Calculations on BaZnBi2 (space group I4/mmm) with r2SCAN+rVV10 yield a ρ_calc of 8.15 g/cm³, an E_hull (compound itself excluded from the hull) of 1 meV atom⁻¹, a cohesion energy of 2.87 eV atom⁻¹ and a DOS(EF) of 0.14 per eV per atom. In experiments on it, the density is 7.98 g/cm³ (SrZnBi2 type, single crystal, X-ray density, X-ray diffraction).
Calculations on Ca7Tl2N2Te (space group Cmmm) with r2SCAN+rVV10 yield a ρ_calc of 5.00 g/cm³, an E_hull (compound itself excluded from the hull) of 3 meV atom⁻¹, a cohesion energy of 3.70 eV atom⁻¹ and a DOS(EF) of 0.11 per eV per atom.
With DFT-r2SCAN, we obtain for Mg2GeS2Cl2 (space group P21/m) a ρ_calc of 2.54 g/cm³, an E_hull (compound itself excluded from the hull) of 58 meV atom⁻¹ and a cohesion energy of 3.71 eV atom⁻¹.
With DFT-r2SCAN, we obtain for cubic perovskite BaPaO3 a ρ_calc of 7.64 g/cm³, an E_hull (compound itself excluded from the hull) of 57 meV atom⁻¹ and a cohesion energy of 6.84 eV atom⁻¹.
Calculations on HgZn(SeCN)4 (space group I-4) with DFT-r2SCAN yield a ρ_calc of 3.66 g/cm³, an E_hull (compound itself excluded from the hull) of 347 meV atom⁻¹ and a cohesion energy of 4.22 eV atom⁻¹.
Calculations on Na3AlF6 (space group R-3) with DFT-r2SCAN yield a ρ_calc of 2.95 g/cm³ and a cohesion energy of 4.60 eV atom⁻¹. In the lab, Na3AlF6 (cryolite, P21/c) shows a density of 2.95 g/cm³ (given as specific gravity).
Calculations on Li2LaSbSe4 (space group C2) with DFT-r2SCAN yield a ρ_calc of 4.80 g/cm³, an E_hull (compound itself excluded from the hull) of 19 meV atom⁻¹ and a cohesion energy of 3.81 eV atom⁻¹.
With DFT-r2SCAN, we obtain for CaMg2Pt2 (space group P4/mmm) a ρ_calc of 7.77 g/cm³, an E_hull (compound itself excluded from the hull) of 63 meV atom⁻¹, a cohesion energy of 4.20 eV atom⁻¹ and a DOS(EF) of 0.31 per eV per atom.
With DFT-r2SCAN, we obtain for Heusler LuPd2In (space group Fm-3m) a ρ_calc of 11.29 g/cm³, an E_hull (compound itself excluded from the hull) of -46 meV atom⁻¹, a cohesion energy of 4.62 eV atom⁻¹ and a DOS(EF) of 0.43 per eV per atom.
With DFT-r2SCAN, we obtain for YBiH2 (space group P63/mmc) a ρ_calc of 7.38 g/cm³, a cohesion energy of 3.31 eV atom⁻¹ and a DOS(EF) of 0.199 per eV per atom.
Calculations on WI2F6 (space group Cmmm) with optB86b-vdW yield a ρ_calc of 4.91 g/cm³, an E_hull (compound itself excluded from the hull) of 31 meV atom⁻¹ and a DOS(EF) of 0.12 per eV per atom.
With DFT-PBEsol, we obtain for Na2PdCuH6 (space group Fm-3m) a ρ_calc of 4.20 g/cm³ and a DOS(EF) of 0.12 per eV per atom.
Calculations on KGeBrF2 (space group P21/m) with r2SCAN+rVV10 yield a ρ_calc of 3.29 g/cm³, an E_hull (compound itself excluded from the hull) of 69 meV atom⁻¹ and a cohesion energy of 3.80 eV atom⁻¹.
With r2SCAN+rVV10, we obtain for Sn(NH3)2Br2 (space group C2/m) a ρ_calc of 3.18 g/cm³ and a cohesion energy of 3.25 eV atom⁻¹.
Calculations on IrPd3Pt4P (space group Cmcm) with DFT-PBEsol yield a ρ_calc of 16.79 g/cm³ and a DOS(EF) of 0.87 per eV per atom.
With DFT-r2SCAN, we obtain for CsAlO2 (space group Fd-3m) a ρ_calc of 4.75 g/cm³, an E_hull (compound itself excluded from the hull) of -162 meV atom⁻¹ and a cohesion energy of 5.26 eV atom⁻¹.
Calculations on MoGeSi (space group P4/nmm) with DFT-r2SCAN yield a ρ_calc of 7.24 g/cm³ and a DOS(EF) of 0.112 per eV per atom.
With r2SCAN+rVV10, we obtain for Rb2S5 (space group C2) a ρ_calc of 2.60 g/cm³ and a cohesion energy of 3.13 eV atom⁻¹. When Rb2S5 (rhombic, P212121) is measured, the density is 2.618 g/cm³ (288 K).
With DFT-PBEsol, we obtain for Ti2W3Tc (space group P4/mmm) a ρ_calc of 13.57 g/cm³ and a DOS(EF) of 0.65 per eV per atom.
Calculations on BiZrO3(IO3) (space group P21/c) with r2SCAN+rVV10 yield a ρ_calc of 7.09 g/cm³, an E_hull (compound itself excluded from the hull) of 46 meV atom⁻¹ and a cohesion energy of 4.80 eV atom⁻¹.
With r2SCAN+rVV10, we obtain for BaPdAs2 (space group Cmcm) a ρ_calc of 7.03 g/cm³, an E_hull (compound itself excluded from the hull) of -27 meV atom⁻¹, a cohesion energy of 4.14 eV atom⁻¹ and a DOS(EF) of 0.30 per eV per atom.
With DFT-r2SCAN, we obtain for YbMg(CO3)2 (space group R-3) a ρ_calc of 4.91 g/cm³, an E_hull (compound itself excluded from the hull) of 39 meV atom⁻¹ and a cohesion energy of 5.88 eV atom⁻¹.
Calculations on La3AlS6 (space group Pnn2) with DFT-r2SCAN yield a ρ_calc of 4.50 g/cm³, an E_hull (compound itself excluded from the hull) of 33 meV atom⁻¹ and a cohesion energy of 5.51 eV atom⁻¹.
Calculations on CaCl2 (space group Fd-3m) with DFT (LDA) yield a ρ_calc of 2.16 g/cm³. As measured, CaCl2 (hydrophilite, Pnnm) has a density of 2.15 g/cm³.